Simulation summary

Compound, System, Functional, Remark, C_Q(¹⁷O) [MHz]
low-density a-InGaZnO4 (ρ = 4.75 g/cm³), "O atom (bonded to 1 Ga and 2 Zn at 1.77 to 1.96 Å), quenched structure 7, no defects", LAK on r2SCAN geometries, such values missed their lab check; a learned potential made the glass, -4.09